formula & case & theory & remark & result \\
\hline
methylated amorphous SiO$_2$ with 2.8 Si-CH$_3$/nm² and 1.4 OH/nm² (model of SiOCH) & HCOOH adsorbed, supercell area of 1.45 nm² & r2SCAN+rVV10 & one patch of a glass that a learned potential made; the slab may have a lower form & change in the cell's dipole moment on adsorption (positive if its positive end points outward) -0.09 e Å; zero-point correction to the adsorption energy 0.06 eV; harmonic entropy of adsorption (250 °C, 1 bar) -159 J/(mol K) \\
SiMe3(NMe2) adsorbed on Si(100)-(2×1), with one Cl on each dimer atom & coverage 0.85 per nm², intact & HSE06-D3//r2SCAN+rVV10 & not checked against measurements & adsorption energy (negative if bound) -0.49 eV \\